Simulation summary

Q: What does HSE06 + spin-orbit coupling give for WMo2Se2S4 [P3m1]?
A: The S (undoped, 600 K) is -277 uV/K and the S (undoped, 900 K) is -193 uV/K.